Computed values

r2SCAN gives Al2ZnAg in R3m a nearest neighbours (Zn–Al) of 2.70 Å, a nearest neighbours (Ag–Al) of 2.76 Å and a nearest neighbours (Ag–Zn) of 2.76 Å.

r²SCAN shifted to the HSE06 gap gives MgVN2 in P2/c a refractive index at 589 nm (nearly perpendicular to the bc plane) of 3.17, a refractive index at 589 nm (along b) of 4.03 and a refractive index at 589 nm (at 7° from c) of 7.26.

r2SCAN gives CmSiO4 in I41/amd a mean Bader charge (Cm) of 2.40 e, a mean Bader charge (Si) of 3.31 e and a mean Bader charge (O) of -1.43 e.

r2SCAN predicts that Ni3CrSb4 in P-3m1 has a wavelength (dip in reflectance) of 460 nm and a reflectance (dip in reflectance) of 43 %.

r²SCAN+U predicts that orthorhombic lead manganese tungstate in Pnma has a mean Bader charge (Pb) of 1.41 e, a mean Bader charge (Mn) of 1.59 e, a mean Bader charge (W) of 3.14 e and a mean Bader charge (O) of -1.26 e.

r²SCAN+rVV10 gives Bi2Y4AsS in P2/m an elastic constant (C44) of 63.1 GPa, an elastic constant (C55) of 62.7 GPa, an elastic constant (C66) of 46.0 GPa, an elastic constant (C15) of -18.7 GPa, an elastic constant (C25) of 18.3 GPa and an elastic constant (C35) of 0.1 GPa.

r²SCAN+rVV10 gives RhLa4PTe2 in P2/m a field gradient Vzz (Rh) of 12.7 ×10²¹ V/m², a field gradient's asymmetry (Rh) of 0.05, a field gradient Vzz (P) of -1.57 ×10²¹ V/m² and a field gradient's asymmetry (P) of 0.41.

r2SCAN gives AlZr2Hf3 in Cmmm a mean Bader basin volume (Hf) of 22.1 Å³, a mean Bader basin volume (Zr) of 19.6 Å³ and a mean Bader basin volume (Al) of 22.8 Å³.